Relaxed structures from a DFT study of one Sr atom on free-standing monolayer 1H-MoS2 with three empty S columns about one ring

They can include metastable forms and reference structures, such as a clean host or a free molecule. Learned potentials proposed many of the starting structures, and made any amorphous part.

A slab (Mo27S48Sr), relaxed in r2SCAN+rVV10:
76
Lattice="14.2758 8.2421 0 -14.2758 8.2421 0 0 0 17" pbc="T T F"
S -0.04 3.316 6.328
S 11.385 6.629 6.309
S 1.579 11.948 6.298
S -1.52 11.995 6.319
S 2.923 14.772 6.296
S 3.118 3.543 6.38
S -3.151 3.592 6.357
S -6.364 3.685 6.368
S 6.362 3.677 6.378
S -1.586 6.332 6.37
S 1.569 6.3 6.376
S -4.78 6.419 6.368
S 4.772 6.386 6.374
S -8.019 6.463 6.379
S 8.026 6.464 6.384
S -0.002 9.129 6.354
S 3.165 9.131 6.358
S -9.647 9.172 6.38
S -6.356 9.192 6.374
S -3.158 9.171 6.361
S 6.357 9.165 6.368
S 9.613 9.197 6.369
S 4.727 11.936 6.354
S -4.676 11.987 6.37
Mo 12.883 7.695 7.834
Mo 0.085 12.978 7.792
Mo 1.313 15.45 7.845
Mo -0.233 1.593 7.908
Mo -3.066 1.802 7.908
Mo 1.534 4.415 7.915
Mo -1.571 4.453 7.912
Mo 4.745 4.546 7.92
Mo -7.973 4.61 7.912
Mo -4.764 4.577 7.916
Mo 7.986 4.621 7.917
Mo -3.17 7.314 7.913
Mo -0.005 7.271 7.909
Mo 3.161 7.282 7.915
Mo 6.379 7.334 7.924
Mo -9.673 7.361 7.919
Mo -6.38 7.352 7.922
Mo 9.67 7.396 7.919
Mo -11.254 9.974 7.911
Mo -7.965 10.084 7.922
Mo -4.729 10.123 7.914
Mo -1.557 10.104 7.893
Mo 1.575 10.078 7.89
Mo 4.742 10.085 7.911
Mo 7.947 10.094 7.919
Mo 3.114 12.893 7.88
Mo -3.036 12.966 7.88
S 3.114 3.539 9.447
S 0.001 9.141 9.441
S 4.7 11.949 9.449
S -4.649 12.002 9.438
S -1.473 12.048 9.401
S 1.535 12 9.41
S -0.048 3.317 9.495
S -3.149 3.589 9.462
S -6.367 3.689 9.464
S 6.365 3.68 9.463
S -1.583 6.334 9.452
S 1.564 6.303 9.45
S -4.774 6.418 9.466
S 4.765 6.388 9.466
S -8.024 6.455 9.456
S 8.03 6.458 9.459
S 11.492 6.671 9.475
S 3.15 9.147 9.452
S -9.655 9.17 9.456
S -6.348 9.197 9.465
S -3.145 9.182 9.453
S 6.349 9.174 9.469
S 9.617 9.2 9.464
S 2.844 14.776 9.48
Sr -0.028 14.386 10.704

A slab (Mo27S48Sr), relaxed in r2SCAN+rVV10:
76
Lattice="14.2758 8.2421 0 -14.2758 8.2421 0 0 0 17" pbc="T T F"
S 0.035 3.315 6.327
S -11.389 6.63 6.309
S -1.583 11.949 6.297
S 1.517 11.996 6.318
S -2.926 14.774 6.295
S -3.122 3.543 6.379
S 3.148 3.592 6.356
S -6.365 3.677 6.377
S 6.36 3.685 6.367
S -1.573 6.3 6.375
S 1.582 6.332 6.369
S -4.776 6.387 6.372
S 4.776 6.419 6.366
S -8.029 6.465 6.383
S 8.016 6.463 6.378
S -3.168 9.132 6.357
S -0.002 9.129 6.353
S -9.616 9.197 6.368
S -6.36 9.166 6.366
S 3.154 9.171 6.359
S 6.352 9.193 6.373
S 9.643 9.172 6.379
S -4.73 11.937 6.353
S 4.672 11.988 6.369
Mo -12.886 7.696 7.834
Mo -0.088 12.98 7.791
Mo -1.318 15.455 7.846
Mo 0.23 1.591 7.908
Mo 3.063 1.802 7.907
Mo -1.538 4.415 7.914
Mo -4.748 4.547 7.919
Mo 1.566 4.453 7.911
Mo -7.989 4.621 7.916
Mo 4.76 4.577 7.914
Mo 7.969 4.61 7.911
Mo -6.382 7.335 7.923
Mo -3.165 7.283 7.914
Mo 0.001 7.271 7.908
Mo 3.166 7.315 7.912
Mo -9.673 7.397 7.918
Mo 6.376 7.353 7.92
Mo 9.668 7.361 7.918
Mo 11.25 9.974 7.911
Mo -7.95 10.094 7.918
Mo -4.745 10.086 7.91
Mo -1.578 10.078 7.889
Mo 1.554 10.105 7.892
Mo 4.725 10.123 7.912
Mo 7.961 10.084 7.921
Mo -3.117 12.895 7.88
Mo 3.033 12.967 7.879
S -3.118 3.54 9.447
S -1.568 6.303 9.449
S -0.005 9.142 9.439
S -4.704 11.95 9.448
S -1.538 12.001 9.41
S 1.47 12.048 9.4
S 4.646 12.001 9.437
S 0.043 3.316 9.494
S 3.146 3.589 9.461
S -6.369 3.68 9.462
S 6.364 3.689 9.462
S 1.58 6.334 9.45
S -4.768 6.389 9.465
S 4.77 6.419 9.464
S -8.033 6.458 9.458
S 8.02 6.456 9.455
S -11.495 6.671 9.475
S -3.153 9.147 9.451
S -9.62 9.2 9.463
S -6.352 9.175 9.468
S 3.141 9.182 9.451
S 6.344 9.197 9.463
S 9.65 9.17 9.455
S -2.848 14.779 9.48
Sr 0.025 14.383 10.705

A slab (Mo27S48Sr), relaxed in r2SCAN+rVV10:
76
Lattice="14.2758 8.2421 0 -14.2758 8.2421 0 0 0 17" pbc="T T F"
S 9.284 9.136 6.05
S -1.691 12.056 6.148
S 3.031 3.582 6.182
S -3.275 3.658 6.155
S 6.292 3.687 6.213
S -1.667 6.295 6.248
S 1.448 6.283 6.236
S -7.993 6.442 6.188
S -4.835 6.421 6.185
S 4.623 6.388 6.177
S -11.218 6.508 6.162
S 7.835 6.458 6.189
S -0.097 9.149 6.204
S -9.522 9.181 6.182
S -6.373 9.202 6.201
S -3.241 9.168 6.187
S 3 9.153 6.204
S 6.149 9.169 6.178
S 7.803 11.914 6.184
S -4.732 12.021 6.237
S 1.474 11.971 6.24
S 4.61 11.953 6.205
Mo 1.327 1.318 6.416
S -0.174 3.132 6.497
S 11.641 7.015 7.561
Mo -4.848 4.582 7.731
Mo 7.88 4.635 7.745
Mo -3.253 7.318 7.747
Mo 3.043 7.291 7.747
Mo 6.187 7.338 7.734
Mo -6.397 7.351 7.75
Mo 9.384 7.449 7.713
Mo -12.508 7.69 7.681
Mo -1.675 10.103 7.731
Mo 4.596 10.097 7.744
Mo 7.757 10.056 7.718
Mo 10.692 10.097 7.672
Mo 6.233 12.845 7.74
Mo -1.721 4.441 7.833
Mo 1.466 4.435 7.81
Mo 4.671 4.574 7.752
Mo -0.104 7.284 7.764
Mo -9.555 7.37 7.751
Mo -11.026 10.019 7.782
Mo -7.943 10.103 7.776
Mo -4.793 10.119 7.751
Mo 1.454 10.101 7.767
Mo -0.096 12.762 7.814
Mo -3.144 12.948 7.783
Mo 3.062 12.881 7.793
Sr -0.838 1.046 9.14
S -3.327 3.579 9.325
S 3.09 3.605 9.333
S 6.297 3.708 9.303
S 1.478 6.348 9.299
S -7.982 6.425 9.299
S -4.832 6.406 9.301
S -1.695 6.365 9.309
S 4.636 6.4 9.305
S 7.845 6.468 9.271
S 3.029 9.144 9.298
S 9.333 9.125 9.343
S -6.358 9.19 9.317
S -3.233 9.169 9.295
S -0.126 9.151 9.298
S 6.176 9.166 9.288
S 4.652 11.93 9.305
S 7.809 11.901 9.274
S -4.765 12.013 9.282
S -1.69 11.953 9.33
S -9.506 9.122 9.389
S -0.098 3.723 9.533
S -11.129 6.476 9.451
S 1.511 11.991 9.456
Mo 0.802 14.35 9.589
S -0.609 15.297 10.95

A slab (Mo27S48Sr), relaxed in r2SCAN+rVV10:
76
Lattice="14.2758 8.2421 0 -14.2758 8.2421 0 0 0 17" pbc="T T F"
Sr 12.473 9.202 6.344
S -4.7 11.888 7.347
S 3.095 3.514 7.409
S 1.556 6.32 7.429
S -8.04 6.391 7.438
S 4.764 6.362 7.397
S 8.03 6.426 7.39
S -9.695 9.122 7.415
S -6.383 9.109 7.401
S -3.17 9.09 7.423
S -0.027 9.091 7.43
S 3.148 9.122 7.417
S 6.357 9.139 7.437
S -7.946 11.854 7.37
S -1.531 11.913 7.375
S 1.519 11.923 7.395
S 4.683 11.908 7.438
S 2.857 14.727 7.38
S -0.036 3.335 7.477
S -3.121 3.503 7.547
S -4.784 6.335 7.462
S -1.597 6.269 7.486
S 9.654 9.12 7.501
S 7.916 11.86 7.474
S -2.771 14.821 7.459
Mo 4.742 4.507 8.932
Mo 9.66 7.246 8.95
Mo -7.994 10.032 8.934
Mo -4.762 10.052 8.934
Mo -6.31 12.791 8.894
Mo -3.116 12.885 8.856
Mo 0.001 12.898 8.936
Mo 2.968 1.723 8.968
Mo -4.771 4.512 9.036
Mo 1.554 4.457 8.972
Mo -9.697 7.325 8.958
Mo -6.407 7.292 8.976
Mo -3.189 7.264 9.002
Mo -0.013 7.255 8.995
Mo 3.165 7.265 8.957
Mo 6.375 7.281 8.951
Mo 1.548 10.042 8.965
Mo 4.726 10.048 8.974
Mo 7.945 10.015 9.014
Mo -1.597 10.057 8.962
Mo 6.28 12.799 8.991
Mo 3.042 12.853 8.963
Mo 1.288 15.47 8.955
Mo 0.164 1.664 9.121
Mo -1.571 4.433 9.074
Mo -1.174 15.394 9.134
Mo 11.157 9.981 9.203
S -4.692 11.964 10.439
S 3.139 3.528 10.496
S 1.593 6.323 10.52
S 4.773 6.338 10.494
S 8.032 6.334 10.474
S -8.056 6.415 10.512
S -9.673 9.135 10.495
S -3.192 9.148 10.518
S -0.025 9.13 10.527
S 3.142 9.113 10.516
S 6.324 9.102 10.528
S -6.387 9.154 10.495
S -7.917 11.87 10.46
S 1.485 11.938 10.514
S 4.66 11.908 10.518
S -1.596 12.055 10.473
S 2.848 14.749 10.54
S 0.085 3.476 10.628
S -1.589 6.34 10.566
S -4.812 6.383 10.55
S 12.848 8.908 10.611
S 9.532 8.985 10.601
S 7.879 11.86 10.558
S -3.187 3.604 10.656

A slab (Mo27S48Sr), relaxed in r2SCAN+rVV10:
76
Lattice="14.2758 8.2421 0 -14.2758 8.2421 0 0 0 17" pbc="T T F"
Sr 12.461 9.231 6.296
S -0.037 3.281 7.52
S 3.134 3.503 7.544
S 1.597 6.272 7.545
S -4.76 6.361 7.548
S 4.809 6.353 7.536
S -6.341 9.138 7.534
S -3.137 9.117 7.532
S 0.03 9.09 7.537
S 3.19 9.105 7.535
S 6.398 9.134 7.548
S -7.887 11.879 7.538
S -4.649 11.932 7.542
S -1.481 11.935 7.537
S 1.553 11.927 7.538
S 4.712 11.91 7.549
S 2.868 14.749 7.505
S -2.735 14.822 7.524
S -3.097 3.536 7.589
S -1.558 6.303 7.551
S -8.016 6.41 7.55
S 8.087 6.422 7.562
S -9.634 9.134 7.552
S 9.716 9.148 7.599
S 7.936 11.879 7.56
Mo 1.557 4.391 9.081
Mo -4.742 4.531 9.111
Mo -1.534 4.456 9.12
Mo 4.769 4.509 9.078
Mo 0.025 7.239 9.088
Mo 3.196 7.247 9.08
Mo -9.666 7.328 9.085
Mo -6.369 7.303 9.086
Mo -3.152 7.27 9.09
Mo 6.421 7.292 9.088
Mo 9.73 7.336 9.12
Mo -11.245 9.958 9.088
Mo -7.947 10.042 9.08
Mo -1.542 10.042 9.082
Mo 1.601 10.034 9.085
Mo 4.768 10.046 9.088
Mo 7.991 10.048 9.108
Mo -4.716 10.063 9.077
Mo -6.262 12.811 9.084
Mo 6.313 12.809 9.092
Mo -3.017 12.882 9.082
Mo 0.046 12.892 9.093
Mo 3.09 12.863 9.089
Mo 1.281 15.451 9.091
Mo -0.219 1.617 9.155
Mo -2.975 1.79 9.208
Mo -1.151 15.514 9.166
S 3.139 3.508 10.62
S -1.556 6.331 10.646
S 1.606 6.272 10.621
S 4.802 6.348 10.627
S -8.017 6.416 10.625
S -4.766 6.381 10.643
S 8.063 6.406 10.63
S -9.629 9.135 10.62
S -6.34 9.146 10.627
S -3.141 9.128 10.633
S 0.028 9.095 10.633
S 3.188 9.099 10.634
S 6.382 9.128 10.641
S -7.891 11.877 10.623
S -4.646 11.925 10.617
S -1.485 11.933 10.632
S 1.554 11.924 10.644
S 4.71 11.91 10.631
S 7.924 11.883 10.647
S -0.002 3.35 10.704
S -3.119 3.6 10.702
S 9.647 9.134 10.681
S -2.824 14.751 10.691
S 2.871 14.758 10.672

A slab (Mo27S48Sr), relaxed in r2SCAN+rVV10:
76
Lattice="14.2758 8.2421 0 -14.2758 8.2421 0 0 0 17" pbc="T T F"
S 0 3.35 6.295
S -3.118 3.598 6.296
S 9.648 9.133 6.316
S -2.821 14.751 6.31
S 2.871 14.757 6.324
S 3.139 3.508 6.378
S -1.556 6.33 6.352
S 1.607 6.272 6.376
S 4.803 6.348 6.371
S -8.016 6.416 6.372
S -4.766 6.381 6.355
S 8.064 6.405 6.368
S -9.629 9.136 6.378
S -6.339 9.146 6.371
S -3.141 9.128 6.365
S 0.028 9.095 6.365
S 3.188 9.099 6.363
S 6.383 9.128 6.356
S -7.89 11.877 6.375
S -4.645 11.924 6.383
S -1.486 11.933 6.367
S 1.554 11.924 6.353
S 4.71 11.91 6.366
S 7.925 11.883 6.35
Mo -0.208 1.619 7.847
Mo -2.974 1.789 7.791
Mo -1.149 15.516 7.834
Mo 1.559 4.393 7.916
Mo -4.74 4.53 7.887
Mo -1.533 4.454 7.879
Mo 4.77 4.509 7.92
Mo 0.026 7.239 7.909
Mo 3.197 7.247 7.918
Mo -9.666 7.328 7.912
Mo -6.369 7.302 7.912
Mo -3.151 7.27 7.908
Mo 6.422 7.292 7.91
Mo 9.731 7.336 7.878
Mo -11.246 9.958 7.909
Mo -7.947 10.042 7.918
Mo -1.542 10.041 7.917
Mo 1.601 10.034 7.912
Mo 4.769 10.046 7.909
Mo 7.991 10.047 7.889
Mo -4.715 10.063 7.922
Mo -6.262 12.811 7.915
Mo 6.314 12.809 7.905
Mo -3.017 12.882 7.918
Mo 0.047 12.892 7.905
Mo 3.09 12.862 7.908
Mo 1.282 15.453 7.905
S -3.096 3.534 9.408
S -1.557 6.302 9.447
S -8.016 6.409 9.447
S -4.76 6.36 9.449
S 8.088 6.422 9.436
S -9.635 9.133 9.445
S 6.398 9.135 9.449
S 9.715 9.148 9.398
S 4.713 11.911 9.447
S 7.937 11.879 9.437
S -0.034 3.283 9.481
S 3.134 3.503 9.454
S 1.599 6.273 9.453
S 4.81 6.353 9.461
S -6.342 9.138 9.464
S -3.136 9.117 9.467
S 0.031 9.09 9.46
S 3.191 9.106 9.461
S -7.887 11.879 9.461
S -4.649 11.931 9.458
S -1.48 11.935 9.462
S 1.554 11.926 9.459
S 2.868 14.749 9.491
S -2.734 14.823 9.474
Sr 12.467 9.241 10.705

A slab (Mo27S48Sr), relaxed in r2SCAN+rVV10:
76
Lattice="14.2758 8.2421 0 -14.2758 8.2421 0 0 0 17" pbc="T T F"
S 0.061 3.282 6.312
S -3.114 3.531 6.322
S -11.372 6.588 6.33
S 9.573 9.113 6.301
S -2.93 14.779 6.296
S 3.172 3.53 6.37
S -1.543 6.267 6.372
S 1.6 6.272 6.385
S -7.986 6.419 6.372
S -4.741 6.36 6.363
S 4.774 6.367 6.369
S 7.988 6.393 6.356
S -9.576 9.144 6.358
S -6.313 9.141 6.369
S -3.123 9.12 6.375
S 0.017 9.106 6.378
S 3.16 9.128 6.374
S 6.341 9.148 6.361
S -7.889 11.88 6.369
S -4.656 11.925 6.38
S 4.686 11.945 6.378
S 7.921 11.89 6.357
S -1.495 11.98 6.38
S 1.524 11.981 6.381
Mo 0.24 1.452 7.837
Mo 12.741 7.591 7.845
Mo 11.213 9.891 7.796
Mo -1.515 4.359 7.883
Mo 1.585 4.383 7.92
Mo -4.732 4.508 7.897
Mo 4.782 4.525 7.92
Mo -3.131 7.246 7.915
Mo 0.023 7.228 7.918
Mo -9.621 7.345 7.914
Mo -6.343 7.3 7.915
Mo 3.176 7.263 7.925
Mo 6.377 7.304 7.913
Mo 9.624 7.31 7.882
Mo -12.767 7.619 7.911
Mo -11.168 9.967 7.909
Mo -7.916 10.049 7.917
Mo -4.705 10.061 7.922
Mo -1.547 10.068 7.922
Mo 1.579 10.071 7.92
Mo 4.74 10.075 7.917
Mo 7.955 10.051 7.893
Mo -6.283 12.812 7.913
Mo 6.313 12.823 7.912
Mo -3.051 12.908 7.919
Mo 3.07 12.917 7.916
Mo 0.003 12.969 7.911
S -3.09 3.464 9.405
S -1.544 6.239 9.44
S 9.64 9.123 9.414
S 7.93 11.882 9.444
S 1.522 11.986 9.448
S 0.046 3.17 9.477
S 3.173 3.525 9.465
S -4.738 6.346 9.455
S 1.591 6.271 9.46
S -7.986 6.417 9.453
S 4.785 6.368 9.47
S 8.013 6.408 9.451
S -11.366 6.594 9.497
S 11.391 6.602 9.48
S -9.579 9.145 9.464
S -6.317 9.137 9.467
S -3.123 9.112 9.465
S 0.018 9.102 9.463
S 3.164 9.133 9.467
S 6.36 9.152 9.455
S -7.883 11.882 9.464
S -4.659 11.933 9.456
S 4.69 11.947 9.452
S -1.494 11.987 9.457
Sr -1.783 1.039 10.704

A slab (Mo27S48Sr), relaxed in r2SCAN+rVV10:
76
Lattice="14.2758 8.2421 0 -14.2758 8.2421 0 0 0 17" pbc="T T F"
Sr 12.748 8.932 6.629
Mo 1.636 1.696 6.795
S -0.049 3.326 6.956
S 3.196 3.763 6.956
S 1.504 6.364 7.048
S -9.518 9.176 6.982
S -1.707 11.904 7.016
S 2.883 14.804 7.024
S -3.252 3.566 7.134
S 6.348 3.684 7.106
S -1.672 6.273 7.109
S -8.067 6.409 7.09
S -4.868 6.354 7.11
S 4.737 6.451 7.08
S 7.913 6.452 7.149
S -6.395 9.136 7.096
S -3.263 9.093 7.092
S -0.1 9.107 7.079
S 3.073 9.149 7.087
S 6.258 9.181 7.146
S -4.777 11.895 7.121
S 1.477 11.896 7.071
S 4.6 11.944 7.114
S 9.47 9.14 7.154
S 7.822 11.875 7.155
S 11.446 6.615 7.855
Mo -12.732 8.206 8.188
Mo 3.289 1.915 8.545
Mo 1.512 4.486 8.558
Mo 4.744 4.623 8.624
Mo -3.264 7.259 8.643
Mo -0.078 7.25 8.614
Mo 3.096 7.297 8.62
Mo -9.702 7.393 8.573
Mo -1.687 10.011 8.633
Mo 1.477 10.032 8.644
Mo -7.971 10.074 8.641
Mo 2.974 12.867 8.649
Mo -1.657 4.405 8.672
Mo -4.845 4.554 8.695
Mo 7.908 4.584 8.678
Mo -6.458 7.31 8.652
Mo 6.265 7.343 8.692
Mo 9.446 7.351 8.709
Mo -4.824 10.033 8.669
Mo 7.829 10.048 8.729
Mo 4.627 10.091 8.663
Mo -0.121 12.655 8.651
Mo -3.21 12.761 8.664
Mo 6.198 12.834 8.661
Mo 10.844 10.116 8.829
S 13.765 8.381 9.414
Mo 0.51 14.565 9.917
S -0.006 3.442 10.059
S 3.097 3.658 10.147
S 1.503 6.307 10.134
S 6.291 3.667 10.199
S -1.65 6.296 10.167
S -8.127 6.446 10.169
S -4.869 6.398 10.215
S 4.669 6.408 10.213
S 7.879 6.395 10.246
S -9.626 9.13 10.211
S -6.426 9.136 10.217
S -3.242 9.084 10.207
S -0.1 9.078 10.176
S 3.053 9.117 10.198
S 6.2 9.175 10.246
S -4.801 11.893 10.23
S -1.687 11.883 10.245
S 7.799 11.922 10.237
S 4.584 11.954 10.199
S 2.847 14.774 10.16
S -3.239 3.686 10.315
S 1.477 11.896 10.274
S 9.39 9.066 10.371
